Computed values

Calculations on LaMgCu17 (space group R3m) with r2SCAN meta-GGA yield an ω_p of 4.39 eV, an rms Fermi velocity ⟨v_F²⟩^(1/2) of 5.61 ×10⁵ m/s, a ρλ of 15.4 ×10⁻¹⁶ Ω m², a lowest plasma frequency ω_p of 4.14 eV, a ħω_p (max) of 4.85 eV and a product of resistivity and electron mean free path along the most favourable axis of 12.9 ×10⁻¹⁶ Ω m². Calculations on VPtSe4 (space group Cm, monoclinic) with r²SCAN+rVV10 yield an average Pt Bader charge of 0.07 e, an average V Bader charge of 1.42 e and an average Se Bader charge of -0.37 e. Calculations on SeF (space group P1, triclinic) with r²SCAN+rVV10 yield a volume of 20.4 Å3/atom. Calculations on MgAu2Zn (space group I-4m2) with r2SCAN meta-GGA yield a volume of 16.4 Å3/atom. Calculations on Eu2Cu(SO4)2(OH)4 (space group P21/c) with r²SCAN+U yield a n(Eu 5d) per atom summed over filled states of 1.1, a centre of gravity of the occupied Eu 5d states with respect to the top of the valence band of -4.39 eV, a n(Eu 4f) per atom summed over filled states of 6.2, a centre of gravity of the occupied Eu 4f states with respect to the top of the valence band of -1.20 eV, a n(Cu 3d) per atom summed over filled states of 9.2 and a centre of gravity of the occupied Cu 3d states with respect to the top of the valence band of -3.45 eV. Calculations on YCu2Al9 (space group I41/amd) with r2SCAN meta-GGA yield a volume of 16.4 Å3/atom. Calculations on In5Au2Sr4 (space group P2/m, monoclinic) with r2SCAN meta-GGA yield a R(450 nm) of 47 %, a R(550 nm) of 61 %, a R(633 nm) of 67 % and a R(650 nm) of 68 %. Calculations on V2NbS6 (space group C2/m, monoclinic) with r²SCAN+rVV10 yield a Nb 4d PDOS at E_F (states/eV/Nb atom) of 0.44, a V 3d PDOS at E_F (states/eV/V atom) of 1.12 and a S 3p PDOS at E_F (states/eV/S atom) of 0.19. Calculations on C18H20N4O8 (space group P-1, triclinic) with r²SCAN+rVV10 yield a C11 of 28.4 GPa, a C12 of 7.6 GPa, a C13 of 13.5 GPa, a C22 of 19.6 GPa, a C23 of 8.8 GPa and a C33 of 27.4 GPa. Calculations on Bi2Sn2Au3 (space group C2/m, monoclinic) with r²SCAN+rVV10 yield a C44 of 13.5 GPa, a C55 of 23.0 GPa, a C66 of 20.3 GPa, a C15 of -11.8 GPa, a C25 of -6.8 GPa and a C35 of -9.2 GPa. With r²SCAN+rVV10 shifted to the HSE06 gap, we obtain for U2YRb3Te6 (space group C2/m, monoclinic) a RI at 589 nm (along b) of 2.19, a refractive index n along [100] at λ = 589 nm of 2.19 and a n(589 nm, E ⊥ ab) of 2.32. With r2SCAN meta-GGA, we obtain for RuNb3Ti2 (space group P63/mmc, hexagonal) a n(Ti 3d) per atom summed over filled states of 2.7, an occupied Ti 3d band centre relative to E_F of -1.08 eV, a n(Nb 4d) per atom summed over filled states of 4.3, an occupied Nb 4d band centre relative to E_F of -2.00 eV, a n(Ru 4d) per atom summed over filled states of 7.3 and an occupied Ru 4d band centre relative to E_F of -2.95 eV. With HSE06 hybrid DFT, we obtain for YAgRbCl5 (space group C2/c, monoclinic) a computed smallest direct band-gap energy E_g,dir of 4.88 eV and a computed band gap with SOC of 4.85 eV. Calculations on Hf2Cu2Ga3 (space group C2/m) with r2SCAN meta-GGA yield a resistivity × MFP, worst axis of 21.0 ×10⁻¹⁶ Ω m². With r2SCAN meta-GGA, we obtain for Pd3SrAs (space group P4/nmm, tetragonal) an ω_p of 3.24 eV, an rms Fermi velocity ⟨v_F²⟩^(1/2) of 4.02 ×10⁵ m/s, a ρλ of 20.4 ×10⁻¹⁶ Ω m², a lowest plasma frequency ω_p of 3.19 eV, a ħω_p (max) of 3.32 eV and a product of resistivity and electron mean free path along the most favourable axis of 17.2 ×10⁻¹⁶ Ω m². Calculations on Sn2Ni4LaCa (space group P-6m2, hexagonal) with r2SCAN meta-GGA yield a C11 of 169 GPa, a C12 of 75.7 GPa, a C13 of 34.3 GPa, a C33 of 87.9 GPa and a C44 of 21.7 GPa.